{"compound": "orthorhombic Cd₄ZnTe₅", "space_group": "Imm2", "measured": "Cd0.8Zn0.2Te (alloy, F-43m): optical gap 1.57 eV (300 K, transmission cut-on energy, optical transmission)", "method": "HSE06@PBE", "calculated energy gap [eV]": 1.3}
{"compound": "orthorhombic Sn₈S₇Se", "space_group": "Fmm2", "method": "DFT-HSE06", "calculated energy gap [eV]": 0.8}
{"compound": "beta-Li₃PO₄", "system": "ε_biax = +1.5% in the (100) plane, all other strains zero", "measured": "unstrained Li3PO4 (γ, Pnma): band gap 8.0 eV (single crystal)", "method": "HSE06@PBE", "calculated energy gap [eV]": 7.5}
{"compound": "trigonal HfTiNbN₃", "space_group": "P3̄m1", "system": "under uniaxial strain of +3% in the [0001] direction", "method": "DFT-PBEsol", "calculated energy gap [eV]": 0.0}
{"compound": "monoclinic HfZrTi₂O₈", "space_group": "Pm", "system": "under uniaxial strain of -2% in the [001] direction", "method": "DFT-PBEsol", "calculated energy gap [eV]": 3.3}
{"compound": "tetragonal KLiHI", "space_group": "P4mm", "method": "HSE06@PBE", "calculated energy gap [eV]": 4.8}
{"compound": "CuPt-ordered GaInAs₂", "measured": "Ga0.5In0.5As (alloy, F-43m): band gap 0.72 eV (polycrystal, 300 K, direct, n = 5e16 to 2.5e18 cm-3, photoconductivity)", "method": "DFT-PBEsol", "calculated energy gap [eV]": 0.0}
{"compound": "SnGeO4", "space_group": "P2/c", "system": "-3.6% biaxial strain in the (100) plane, other dimensions held", "method": "B3LYP", "calculated energy gap [eV]": 4.8}
{"compound": "Cs₂AgInCl₆ double perovskite", "space_group": "Fm3̄m", "system": "under 1 GPa", "method": "DFT (LDA)", "calculated energy gap [eV]": 0.6}
{"compound": "ThCr2Si2-type LaCo₂P₂", "system": "spins antiparallel between neighbouring (100) planes", "measured": "LaCo2P2 (I4/mmm): band gap 0 eV (a metal, no gap)", "method": "DFT-PBE", "calculated energy gap [eV]": 0.0}
{"compound": "wurtzite GaN", "space_group": "P63mc", "measured": "band gap 3.44 eV (direct)", "method": "PBE0@PBE", "calculated energy gap [eV]": 3.6}
{"compound": "CdIn2SiO6", "space_group": "P-6m2", "system": "on the lattice of CdIn2GeO6", "method": "DFT-PBE", "calculated energy gap [eV]": 0.0}
{"compound": "tetragonal BaFe₂S₄", "space_group": "I4/m", "system": "under uniaxial strain of -1% in the [001] direction", "method": "DFT (LDA)", "calculated energy gap [eV]": 0.0}
{"compound": "rhombohedral PI₃", "space_group": "R3̄", "method": "GLLB-SC", "calculated energy gap [eV]": 3.1}
{"compound": "SrTiO3", "space_group": "P4mm", "measured": "SrTiO3 (perovskite): band gap 3.2 eV (indirect, approximate)", "method": "HSEsol", "calculated energy gap [eV]": 3.2}
{"compound": "hexagonal InGaAl₂N₄", "space_group": "P6̄m2", "system": "under 6 GPa", "method": "PBE+D3(BJ)-ATM", "calculated energy gap [eV]": 1.5}
{"compound": "rhombohedral Hg₂AsF", "space_group": "R3̄m", "system": "under 10 GPa", "method": "DFT-HSE06", "calculated energy gap [eV]": 0.0}
{"compound": "trigonal GaBPSb", "space_group": "P3m1", "system": "(101̄0) in-plane biaxial strain of +0.8%", "method": "HSE06@PBE", "calculated energy gap [eV]": 1.1}
{"compound": "rhombohedral In₂Al₃N₅", "space_group": "R3m", "system": "at the lattice parameters of Ga₂Al₃N₅", "method": "DFT-PBE", "calculated energy gap [eV]": 1.3}
{"compound": "Sb2Se2Te", "system": "sheet, +1.5% biaxial strain in its plane", "method": "HSE06@PBE", "calculated energy gap [eV]": 1.0}
{"compound": "PdAuSn6Bi2", "space_group": "C2", "method": "AM05", "calculated energy gap [eV]": 0.0}
{"compound": "rhombohedral K₄PbCTe", "space_group": "R3m", "method": "DFT-r2SCAN", "calculated energy gap [eV]": 1.1}
{"compound": "Mo₂SeTe₃", "system": "ultrathin sheet, +1% in-plane uniaxial strain perpendicular to the shortest lattice vector, other dimensions fixed", "method": "DFT-PBEsol", "calculated energy gap [eV]": 1.2}
{"compound": "Sn3Ge3N8", "space_group": "R3", "method": "HSE06@PBE", "calculated energy gap [eV]": 1.4}